Computed values

crystal	functional	remark	result
In0.5Ga0.5As/AlAs0.4375Sb0.5625 on InP(001)	HSE06+SOC	-	electron barrier from the first layer into the second 0.858 eV; hole barrier from the first layer into the second -0.0307 eV; calculated first layer's gap 0.652 eV; calculated second layer's gap 1.48 eV
Ga0.5625In0.4375As/Al0.8125In0.1875As heterostructure on a (001) In0.5Al0.5As substrate	HSE06+SOC	-	electron barrier from the first layer into the second 0.740 eV; hole barrier from the first layer into the second 0.382 eV; calculated first layer's gap 0.645 eV; calculated second layer's gap 1.77 eV
In0.8125Ga0.1875As0.875Sb0.125/In0.125Al0.875As0.125Sb0.875 heterostructure on a (001) InAs substrate	HSE06+SOC	-	electron barrier from the first layer into the second 1.34 eV; hole barrier from the first layer into the second -0.107 eV; calculated first layer's gap 0.177 eV; calculated second layer's gap 1.41 eV
AlSb0.75As0.25/Cd0.375Zn0.625Te heterostructure on a (110) GaSb substrate	HSE06+SOC	this method failed a lab check: barrier for electrons	electron barrier from the first layer into the second -0.0352 eV
In0.5625Al0.125Ga0.3125As/Al0.75In0.25As heterostructure on a (001) InP substrate	HSE06+SOC	-	electron barrier from the first layer into the second 0.721 eV; hole barrier from the first layer into the second 0.261 eV; calculated first layer's gap 0.771 eV; calculated second layer's gap 1.75 eV
In0.375Ga0.625As0.0625Sb0.9375/AlSb heterostructure on a (001) In0.125Al0.875Sb substrate	HSE06+SOC	-	electron barrier from the first layer into the second 0.771 eV; hole barrier from the first layer into the second 0.445 eV; calculated first layer's gap 0.246 eV; calculated second layer's gap 1.46 eV
In0.625Al0.1875Ga0.1875As/In0.3125Al0.6875As0.9375P0.0625 on InP(001)	HSE06+SOC	-	electron barrier from the first layer into the second 0.667 eV; hole barrier from the first layer into the second 0.208 eV; calculated first layer's gap 0.856 eV; calculated second layer's gap 1.73 eV
Ga0.5625In0.4375As/Al0.375Ga0.625As0.625Sb0.375 heterostructure on a (001) GaAs substrate	HSE06+SOC	-	electron barrier from the first layer into the second 0.654 eV; hole barrier from the first layer into the second -0.179 eV; calculated first layer's gap 0.784 eV; calculated second layer's gap 1.26 eV